| formula | system | functional | remark | result |
|---|---|---|---|---|
| low-density non-crystalline InGaZnO4 (mass density 4.75 g/cm³) | O atom (neighbours In at 2.06 Å (which has 5 O), In at 2.09 Å (5 O), In at 2.13 Å (6 O)), quenched structure 3 without defects, reorganized into a lower-energy form, spectrum broadened by 1 eV, energy scale aligned using the measured ZnO peak | r2SCAN with a full core hole | not checked against measurements; a learned potential made the glass | peak cross-section of the O K-edge absorption (1st of 3 peaks) 0.96 Mb; peak cross-section of the O K-edge absorption (2nd of 3 peaks) 0.55 Mb; peak cross-section of the O K-edge absorption (3rd of 3 peaks) 0.71 Mb |
| amorphous oxide of Ga and Zn in the atomic ratio 1:2 | O atom (of a hydroxyl; neighbours Ga at 1.88 Å (which has 4 O), Zn at 1.98 Å (4 O), Zn at 2.24 Å (5 O); H at 1.003 Å; 1.0 Å from the defect) at interstitial H (charge +1; as a hydroxyl; nearest metals Ga at 2.4 Å, Zn at 2.5 Å, Zn at 2.5 Å, Zn at 2.6 Å and Zn at 2.8 Å), 1 eV broadening, energies calibrated against the measured ZnO peak | LAK with a full core hole on r2SCAN geometries | not checked against measurements; a learned potential made the glass; includes a lasting rearrangement of the glass | peak cross-section of the O K-edge absorption (1st of 2 peaks) 1.15 Mb; peak cross-section of the O K-edge absorption (2nd of 2 peaks) 1.79 Mb |